Calculated properties

optB88-vdW//r²SCAN+rVV10 run on Si(100)-2×1:H, with a single H on every dimer atom, reaction Si-H* + Mo(NMe2)4 → Si-NMe2* + MoH(NMe2)3 (Mo(NMe2)4 = tetrakis(dimethylamido)molybdenum), simulation cell cross-section 1.18 nm² (remark: r2SCAN+rVV10 missed its lab check on barriers; an electron probably moves on adsorption; from a constrained structure, not a true saddle) finished: reaction barrier from the adsorbed state = 0.99 eV
ωB97M-V//r²SCAN+rVV10 run on methylated amorphous SiO2 (a model of SiOCH), with 2.8 Si-CH3 and 1.4 OH per nm², reaction O-H* + Si2Cl6 → O-Si(SiCl3)Cl2* + HCl, 1.45 nm² cell (remark: r2SCAN+rVV10 missed its lab check on barriers; one patch of a glass that a learned potential made; the slab may have a lower form) finished: reaction barrier from the adsorbed state = 0.89 eV, transition-state level, with the zero of energy at the separated reactants = 0.29 eV